DFT results

Nb3Se12I (space group P4/mnc) was studied in r2SCAN, where its bulk modulus equals 18 GPa.
Within HSEsol, a sheet of InSeF (space group C2/m) (2 layers) is found to have a CBM depth below vacuum of 4.24 eV.
A neutral Ga self-interstitial in Al3Ga2InP6 (space group P-4m2) (24-atom host supercell) was studied in DD-RSH-CAM (remark: doubtful), where its M_tot per cell equals 0.000 μ_B and its largest atomic spin magnetic moment equals 0.000 μ_B.
A Mo-for-Sr substitution in cubic perovskite SrSiO3 (1 in every 7 substituted) was studied in DD-r2SCANH (remark: doubtful), where its computed widest DOS gap near the Fermi level E_F equals 3.490 eV.
Within r2SCAN+rVV10, a two-dimensional structure of MnPbBr4 (space group P2/m) (3-layer stack) is found to have an IP of 6.73 eV.
Within PET-OMat-S (machine-learned potential), W4Mo3TaB4 (space group Amm2) is found to have a cell volume per atom of 12.5 Å3/atom.
Within r2SCAN+D3(BJ), C7NH3S (space group P1) (remark: doubtful: two programs disagree under rVV10) is found to have an a-axis lattice constant of 3.782 Å.
A neutral Si vacancy (site 4 of 9) in Sn7Si9 (space group Cm) (48-atom cell, Si-rich) was studied in HSE06 (remark: doubtful: it includes the strain energy of another functional's geometry), where its E_form equals 0.04 eV.
Within vdW-DF2, the (100) surface of GaPd2Mn (space group I4/mmm) (7.9-Å-thick slab) (remark: doubtful: it includes the strain energy of another functional's geometry) is found to have a surface energy per unit area of 0.87 J/m2.
Within HSE06, In3P2Sb (space group Cm) is found to have a computed widest DOS gap near the Fermi level E_F of 0.261 eV and a computed electronic gap between occupied and empty levels of 0.261 eV.
Within r2SCAN+SOC, the (100) surface of Ti2HfSi2 (space group P4/mbm) (10.3-Å-thick slab) is found to have a DOS within ~0.2 eV of E_F of 0.833 states/eV per atom.
A (10-10) film of Nb2Co3Sn (about 9 Å thick (on the ordered crystal's own axes), with Ni for the outermost Co) was studied in PBEsol, where its computed energy band gap equals 0.00 eV.
Within r2SCAN, the (010) surface of Al8Ir2Ge (space group C2/m) (21.4-Å-thick slab) is found to have a surface energy per unit area of 1.32 J/m2.
Within HLE16, V substituting for Zn in Hg3ZnTe4 (space group R3m) (1 in 4) (remark: doubtful: the moment doesn't fit the electron count, so bands are partly filled on this k-mesh) is found to have a M_tot per cell of 2.868 μ_B and a largest atomic spin magnetic moment of 3.100 μ_B.
A neutral vanadium-on-Hf antisite defect in Ga4V2Hf (space group I4/mmm) (28-atom supercell, referenced to the pure elements) was studied in r2SCAN (remark: doubtful), where its E_form equals 1.25 eV.
The (001) surface of GaPd (space group P213) (7.3-Å-thick slab) was studied in HSE06, where its work function Φ equals 4.48 eV.
Within PBEsol, the (110) surface of Ta5W4Pt (space group P4/mmm) (4.6 Å film) is found to have a work function Φ of 4.68 eV.
A neutral missing Li atom in VLiF6 (space group C2/m) (32-atom supercell, referenced to the pure elements) was studied in r2SCAN, where its E_form equals 8.22 eV.
Within r2SCAN, a Pt-for-Ag substitution in AgBa5 (space group P4/mmm) (1 in every 4 substituted) is found to have an a-axis lattice constant of 4.188 Å, a c lattice constant of 18.33 Å, an average distance from the dopant site to its 8 nearest neighbors of 3.408 Å and a relative variation of the volume per atom of -2.029 %.
Within SevenNet-l3i5 (machine-learned potential), Ni3CoB4 (space group Cm) is found to have a bulk modulus of 287 GPa.
Within r2SCAN, the (11-20) surface of Ga2Al2P3As (space group P3m1) (9.7 Å film) is found to have a CBM depth below vacuum of 3.82 eV.
A Mn-for-vanadium substitution in FeVTi2 (space group P4/mmm) (1 in every 8 substituted) was studied in r2SCAN, where its DOS within ~0.4 eV of E_F equals 0.842 states/eV per atom.
Within LDA, an Au-for-Ag substitution (3-fold site) in Ag3SiF7 (space group Cm) (1 in every 9 substituted) is found to have a computed widest DOS gap near the Fermi level E_F of 1.125 eV and a computed electronic gap between occupied and empty levels of 1.125 eV.
A neutral missing In atom (next to 1 As and 3 P) in Ga3In3P2As4 (space group P3m1) (48-atom supercell, referenced to the pure elements) was studied in HSE06 (remark: doubtful: it includes the strain energy of another functional's geometry), where its E_form equals 4.60 eV.
Within vdW-DF2, the (010) surface of LaO2 (space group P-1) (12.7-Å-thick slab) (remark: doubtful) is found to have a work function Φ of 3.87 eV.
The (010) surface of CsBr3 (space group Pnma) (9.8-Å-thick slab) was studied in PBEsol, where its CBM depth below vacuum equals 3.80 eV.
Within r2SCAN, a neutral missing Ti atom (14-fold site) in AlFe5Ti4 (space group P4/mmm) (40-atom host supercell) is found to have a DOS within ~0.4 eV of E_F of 0.429 states/eV per atom, a spin polarisation of the electronic states near the Fermi level of -31.65 %, a M_tot per cell of 6.391 μ_B and a largest atomic spin magnetic moment of 2.197 μ_B.
A (100)-oriented film of Ir2Ti2Y (film thickness ~8 Å, plane indexed on the ordered lattice, Rh replacing the outermost Ir atoms) was studied in PBEsol, where its work function Φ equals 3.78 eV.
The (100) surface of Ag8As (space group I4/mmm) (13.0-Å-thick slab) was studied in PBEsol, where its DOS within ~0.2 eV of E_F equals 0.354 states/eV per atom.
Within HSE06, the (010) surface of Ag2ThBa2Se5 (space group C2/m) (8.7-Å-thick slab) is found to have an average nearest-neighbor distance of 2.748 Å, a slab thickness between the outermost nuclei of 8.027 Å and a smallest interatomic separation of 2.536 Å.
Pd substituting for Rh in La3Ir7Rh2 (space group C2/m) (1 in 6) was studied in HSE06, where its DOS within ~0.4 eV of E_F equals 0.596 states/eV per atom.
Within optPBE-vdW, a neutral missing Si atom (6-fold site) in Ir6HfSi4 (space group P-6m2) (33-atom supercell, referenced to the pure elements) (remark: doubtful: it includes the strain energy of another functional's geometry) is found to have an E_form of 2.35 eV.